| crystal | symmetry | functional | result | measured |
|---|---|---|---|---|
| Li8BaCd | R-3m | r2SCAN meta-GGA | ρ 2.00 g/cm3; ΔE vs. competing phases 45 meV/atom; cohesive energy 1.60 eV/atom; DOS at the Fermi level 0.60 per eV per atom | - |
| GaSe | No. 12 | r2SCAN+rVV10 | ρ 4.94 g/cm3; ΔE vs. competing phases 78 meV/atom; cohesive energy 3.47 eV/atom | GaSe (hexagonal, P63/mmc): density 5.03 g/cm³ |
| CaHgBi | No. 216 | DFT (PBEsol) | ρ 8.21 g/cm3; DOS at the Fermi level 0.72 per eV per atom | - |
| BiGaS2 | No. 227 | r2SCAN+D4 | ρ 6.09 g/cm3; ΔE vs. competing phases 300 meV/atom; DOS at the Fermi level 0.01 per eV per atom | - |
| RbGeF3 | No. 38 | r2SCAN meta-GGA | ρ 3.78 g/cm3; ΔE vs. competing phases 148 meV/atom; cohesive energy 4.01 eV/atom | - |
| L12 CuAu3 | - | r2SCAN meta-GGA | ρ 16.85 g/cm3; ΔE vs. competing phases 13 meV/atom; cohesive energy 3.56 eV/atom; DOS at the Fermi level 0.27 per eV per atom | - |
| chalcopyrite CdSnAs2 | I-42d | r2SCAN+rVV10 | ρ 5.66 g/cm3; ΔE vs. competing phases -54 meV/atom; cohesive energy 2.91 eV/atom | density 5.72 g/cm³ (chalcopyrite) |
| TlSr2BiS4 | No. 65 | r2SCAN+rVV10 | ρ 5.53 g/cm3; ΔE vs. competing phases -9 meV/atom; cohesive energy 4.14 eV/atom | - |
| L21 Co2TaAl | - | r2SCAN meta-GGA | ρ 10.42 g/cm3; ΔE vs. competing phases -102 meV/atom; cohesive energy 5.75 eV/atom; DOS at the Fermi level 0.19 per eV per atom | - |
| BeMoO4 | No. 82 | r2SCAN meta-GGA | ρ 2.44 g/cm3; ΔE vs. competing phases 13 meV/atom; cohesive energy 5.82 eV/atom | - |
| CuSbS2 | Cmc21 | r2SCAN meta-GGA | ρ 4.66 g/cm3; ΔE vs. competing phases 43 meV/atom; cohesive energy 3.37 eV/atom | CuSbS2 (chalcostibite, Pnma): density 4.95 g/cm³ (natural mineral) |
| Cs2TeS2 | Cmc21 | r2SCAN+rVV10 | ρ 4.27 g/cm3; ΔE vs. competing phases -38 meV/atom; cohesive energy 3.09 eV/atom | - |
| Ir4SnB2 | I4/mcm | r2SCAN meta-GGA | ρ 15.22 g/cm3; ΔE vs. competing phases 215 meV/atom; cohesive energy 6.35 eV/atom; DOS at the Fermi level 0.46 per eV per atom | - |
| Cs3Ta(O2)4 | I-42m | r2SCAN+rVV10 | ρ 5.31 g/cm3; cohesive energy 4.42 eV/atom | - |
| Sr3W2O9 | No. 167 | r2SCAN meta-GGA | ρ 6.89 g/cm3; ΔE vs. competing phases 68 meV/atom; cohesive energy 6.21 eV/atom | - |
| Li2CaF4 | No. 139 | r2SCAN meta-GGA | ρ 2.96 g/cm3; ΔE vs. competing phases 28 meV/atom; cohesive energy 4.85 eV/atom | - |
| Pd4H3 | No. 166 | DFT (PBEsol) | ρ 10.86 g/cm3; DOS at the Fermi level 0.26 per eV per atom | - |
| MgAgZn | No. 74 | r2SCAN meta-GGA | ρ 6.29 g/cm3; cohesive energy 2.19 eV/atom; DOS at the Fermi level 0.254 per eV per atom | - |
| Ba2N3 | No. 2 | r2SCAN+rVV10 | ρ 4.61 g/cm3; cohesive energy 4.47 eV/atom | - |
| LiNi2Si | Fm-3m | r2SCAN meta-GGA | ρ 6.13 g/cm3; cohesive energy 4.37 eV/atom; DOS at the Fermi level 0.54 per eV per atom | - |
| LaLuS3 | Cmcm | r2SCAN meta-GGA | ρ 5.76 g/cm3; ΔE vs. competing phases -10 meV/atom; cohesive energy 5.87 eV/atom | - |
| TlZnCrO4(OH) | No. 62 | r2SCAN+rVV10 | ρ 5.99 g/cm3; ΔE vs. competing phases -12 meV/atom; cohesive energy 4.29 eV/atom | - |
| sulvanite Cu3NbTe4 | - | r2SCAN+rVV10 | ρ 6.40 g/cm3; ΔE vs. competing phases -77 meV/atom; cohesive energy 3.98 eV/atom | - |
| Ca2YOF5 | No. 44 | r2SCAN meta-GGA | ρ 3.88 g/cm3; cohesive energy 5.92 eV/atom | - |
| KAcSn2O6 | No. 8 | r2SCAN meta-GGA | ρ 7.34 g/cm3; ΔE vs. competing phases -4 meV/atom; cohesive energy 5.15 eV/atom | - |
| Ba3Pt4Sb2 | P-62m | r2SCAN+rVV10 | ρ 9.50 g/cm3; ΔE vs. competing phases 99 meV/atom; cohesive energy 4.99 eV/atom; DOS at the Fermi level 0.44 per eV per atom | - |
| LiAu2Bi | No. 63 | r2SCAN meta-GGA | ρ 12.68 g/cm3; ΔE vs. competing phases 60 meV/atom; cohesive energy 2.95 eV/atom; DOS at the Fermi level 0.34 per eV per atom | - |
| V3MoP4 | P-6m2 | r2SCAN meta-GGA | ρ 5.70 g/cm3; ΔE vs. competing phases 39 meV/atom; cohesive energy 4.98 eV/atom; DOS at the Fermi level 0.42 per eV per atom | - |
| Lu7Zr3Sb7 | No. 129 | r2SCAN+rVV10 | ρ 8.88 g/cm3; ΔE vs. competing phases 5 meV/atom; cohesive energy 5.13 eV/atom; DOS at the Fermi level 0.44 per eV per atom | - |
| K2PdP2 | No. 63 | r2SCAN+rVV10 | ρ 3.18 g/cm3; ΔE vs. competing phases -64 meV/atom; cohesive energy 3.30 eV/atom | density 3.142 g/cm³ (K2PdAs2 type, X-ray) |
| CsTlTa2Se6 | P1 | r2SCAN+rVV10 | ρ 6.82 g/cm3; cohesive energy 4.55 eV/atom; DOS at the Fermi level 0.055 per eV per atom | - |
| NaCaTa2N4 | No. 166 | r2SCAN+rVV10 | ρ 8.43 g/cm3; ΔE vs. competing phases 12 meV/atom; cohesive energy 6.22 eV/atom; DOS at the Fermi level 0.27 per eV per atom | - |